gaseous BF3(OMe2), name: (dimethyl ether)trifluoroboron; ωB97M-V without VV10//ωB97X-D3(BJ) (remark: not checked against measurements); mean static electronic polarizability volume α′ 7.08 Å3
gaseous AlH2(OH), name: dihydrido(hydroxo)aluminium; ωB97M-V without VV10//ωB97X-D3(BJ) (remark: not checked against measurements); mean static electronic polarizability volume α′ 4.90 Å3
gaseous ZnEt(OiPr), name: ethyl(isopropoxo)zinc; ωB97M-V without VV10//ωB97X-D3(BJ) (remark: not checked against measurements); mean static electronic polarizability volume α′ 13.8 Å3
gaseous Ge(NCO)4, name: tetrakis(isocyanato)germane; ωB97M-V without VV10//ωB97X-D3(BJ) (remark: not checked against measurements); mean static electronic polarizability volume α′ 16.0 Å3
gaseous C6F5, name: pentafluorophenyl radical; ωB97M-V without VV10//ωB97X-D3(BJ) (remark: not checked against measurements); mean static electronic polarizability volume α′ 10.4 Å3
gaseous ZnHMe, name: hydrido(methyl)zinc; ωB97M-V without VV10//ωB97X-D3(BJ) (remark: not checked against measurements); mean static electronic polarizability volume α′ 6.07 Å3
gaseous SiCl3(O2CH), name: trichloro(formato)silane; ωB97M-V without VV10//ωB97X-D3(BJ) (remark: not checked against measurements); mean static electronic polarizability volume α′ 11.9 Å3
gaseous SiF2(NEt2), name: (diethylamido)difluorosilicon; ωB97M-V without VV10//ωB97X-D3(BJ) (remark: not checked against measurements); mean static electronic polarizability volume α′ 13.1 Å3